DFT results

Calculations on the reaction SiH2CH3* → SiHCH3* + H* on Ru/Si-terminated CsCl-type RuSi(110) with rev-vdW-DF2 (remark: this method missed its lab check) yield an activation barrier from the adsorbed reactant of 0.56 eV.

With RPBE//rev-vdW-DF2, we obtain for HCO(a) → CH(a) + O(a) on the Ni(111) facet an activation barrier from the adsorbed reactant of 1.10 eV.

With optB88-vdW//rev-vdW-DF2, we obtain for the reaction CH3CHCH2N(CH3)CH3* → CH3N(CH3)CH2CHCH2* + H* on Ni/Si-terminated NiSi(111) (remark: the same calculation in rev-vdW-DF2 missed its lab check) an activation barrier from the adsorbed reactant of 1.72 eV.

With RPBE//rev-vdW-DF2, we obtain for MoO(CH₃)Cl₂(a) → Mo(CH₃)Cl₂(a) + O(a) on the Mo(110) facet (remark: a bond is so stretched that an adsorbate may be little more than its pieces; an earlier saddle may be higher; further bonds break past the saddle) an activation barrier from the adsorbed reactant of 0.27 eV.

With rev-vdW-DF2, we obtain for the dissociation of adsorbed SiIOCH(CH₃)₂ into adsorbed CH₃CH(CH₃)O and SiI on the Si-terminated C54 TiSi₂(111) surface (remark: this method missed its lab check) an activation barrier from the adsorbed reactant of 0.63 eV.

Calculations on the reaction Ir(CH2CHCH2)(CO)2* → Ir(CH2CHCH2)(CO)* + CO* on Ir(211) with rev-vdW-DF2 (remark: this method missed its lab check) yield an activation barrier from the adsorbed reactant of 0.04 eV.

Calculations on splitting of AlH(N(CH₃)₂)* into AlH* and N(CH₃)₂* on the Al/Sc termination of Al₃Sc(111) with optB88-vdW//rev-vdW-DF2 (remark: the same calculation in rev-vdW-DF2 missed its lab check) yield an activation barrier from the adsorbed reactant of 1.29 eV.

With optB88-vdW//rev-vdW-DF2, we obtain for the reaction SiH2Cl2* → SiH2Cl* + Cl* on Si-terminated CoSi2(111) (remark: the same calculation in rev-vdW-DF2 missed its lab check) an activation barrier from the adsorbed reactant of 0.88 eV and an energy of the transition state relative to the gas-phase reactant of 0.43 eV.

Calculations on the reaction TaCp(CO)4* → Ta(CO)4* + (Cp)* on Al-terminated Al3Ta(110) with r2SCAN+rVV10//rev-vdW-DF2 (remark: the same calculation in rev-vdW-DF2 missed its lab check) yield an activation barrier from the adsorbed reactant of 0.91 eV and an energy of the transition state relative to the gas-phase reactant of -0.02 eV.

With RPBE//rev-vdW-DF2, we obtain for the splitting of CH₃NH* into CH₃* and NH* on the NiSi₂(111) surface with silicon as the outermost layer an activation barrier from the adsorbed reactant of 2.69 eV.

With r2SCAN+rVV10//rev-vdW-DF2, we obtain for the dissociation of adsorbed Cp into adsorbed cyclo[CCHCHCHCH] and an adsorbed H atom on the Si-terminated Mo₃Si(110) surface (remark: the same calculation in rev-vdW-DF2 missed its lab check) an activation barrier from the adsorbed reactant of 1.03 eV.

Calculations on the reaction Al(CH3)F* → Al(CH3)* + F* on Al/Rh-terminated RhAl(110) with r2SCAN+rVV10//rev-vdW-DF2 (remark: the same calculation in rev-vdW-DF2 missed its lab check) yield an activation barrier from the adsorbed reactant of 0.88 eV.

Calculations on cleavage of hydrogen from surface-bound CH₄, with CH₃ and H both staying adsorbed, on Mo₅Si₃(110) terminated by silicon with RPBE//rev-vdW-DF2 yield an activation barrier from the adsorbed reactant of 1.44 eV and an energy of the transition state relative to the gas-phase reactant of 1.50 eV.

With RPBE//rev-vdW-DF2, we obtain for the bond-breaking step that turns adsorbed Ti(NH)F₃ into adsorbed TiNF₃ plus hydrogen adatom on N/Ti-terminated TiN(100) an activation barrier from the adsorbed reactant of 1.53 eV.

Calculations on cleavage of hydrogen from surface-bound H₂O, with OH and H both staying adsorbed, on TaSi₂(101̄2) terminated by silicon with r2SCAN+rVV10//rev-vdW-DF2 (remark: the same calculation in rev-vdW-DF2 missed its lab check; the surface itself rearranges) yield an activation barrier from the adsorbed reactant of 0.41 eV and an energy of the transition state relative to the gas-phase reactant of -0.12 eV.

With r2SCAN+rVV10//rev-vdW-DF2, we obtain for the reaction Co(Cp)* → Co(cyclo[CCHCHCHCH])* + H* on Co(0001) (remark: the same calculation in rev-vdW-DF2 missed its lab check) an activation barrier from the adsorbed reactant of 1.04 eV.

Calculations on dissociation of adsorbed CHCCHC into 2 adsorbed CHC on Ru(0001) with r2SCAN+rVV10//rev-vdW-DF2 (remark: the same calculation in rev-vdW-DF2 missed its lab check) yield an activation barrier from the adsorbed reactant of 1.24 eV.

With RPBE//rev-vdW-DF2, we obtain for the reaction CpH* → (Cp)* + H* on Al/Ni-terminated NiAl(110) precovered with 6.4 Al(CH3) per nm² (0.94 nm² cell) (remark: the layer rearranges into a higher form than its reference, and a lower one may exist; the reactant is unbound in this method, so this means little) an activation barrier from the adsorbed reactant of 4.09 eV.

With rev-vdW-DF2, we obtain for the reaction AlH(CH3)2* → AlH(CH3)* + CH3* on Al-terminated θ-CuAl2(001) precovered with 15.7 Al per nm² (1.46 nm² cell) (remark: this method missed its lab check on clean surfaces' barriers) an activation barrier from the adsorbed reactant of 0.37 eV, a reverse activation barrier from the separately adsorbed products of 0.52 eV, an energy of the transition state relative to the gas-phase reactant of -1.01 eV and an energy of the transition state less that on the clean surface, both relative to the gas of 0.35 eV.

Calculations on the reaction cyclo[CH2CH2CHCHCH]* → CpH* + H* on Si-terminated tetragonal MoSi2(112) with RPBE//rev-vdW-DF2 (remark: the surface itself rearranges) yield an activation barrier from the adsorbed reactant of 0.89 eV.

With RPBE//rev-vdW-DF2, we obtain for the decomposition of adsorbed Ta(NH₃)I₃ to adsorbed Ta(NH₂)I₃ and adsorbed H on the nitrogen-terminated (101̄1) face of ε-TaN (remark: further bonds break past the saddle) an activation barrier from the adsorbed reactant of 0.69 eV.

With RPBE//rev-vdW-DF2, we obtain for the reaction Hf(N(CH3)2)2N* → Hf(N(CH3)2)2* + N* on Hf/N-terminated HfN(100) (remark: the program warned about an electronic state) an activation barrier from the adsorbed reactant of 3.15 eV.

Calculations on the reaction Rh(Cp)* → Rh* + (Cp)* on Rh(211) with r2SCAN+rVV10//rev-vdW-DF2 (remark: the same calculation in rev-vdW-DF2 missed its lab check; the slab's lower magnetic state isn't used) yield an activation barrier from the adsorbed reactant of 0.46 eV.

Calculations on the reaction AlH3(N(CH3)3)* → AlH2(N(CH3)3)* + H* on Al-terminated γ-TiAl(110) with optB88-vdW//rev-vdW-DF2 (remark: the same calculation in rev-vdW-DF2 missed its lab check) yield an activation barrier from the adsorbed reactant of 0.28 eV and an energy of the transition state relative to the gas-phase reactant of -1.55 eV.

Calculations on scission of CH₃CH(O)CH₂NCH₂* into CH₃CH(O)CH₂NCH* and H* on the (100) face of the δ phase of Ni₂Si terminated by Ni (axes b < a < c) with rev-vdW-DF2 (remark: this method missed its lab check) yield an activation barrier from the adsorbed reactant of 0.44 eV.

Calculations on the splitting of CH₃C(C)CH* into CH₃CC* and CH* on the Al₃Ti(110) surface with aluminum as the outermost layer with optB88-vdW//rev-vdW-DF2 (remark: the same calculation in rev-vdW-DF2 missed its lab check) yield an activation barrier from the adsorbed reactant of 1.36 eV.

With RPBE//rev-vdW-DF2, we obtain for the reaction CH3CHC* → CH2CHC* + H* on Si-terminated ZrSi2(021) (axes c < a < b) an activation barrier from the adsorbed reactant of 1.25 eV.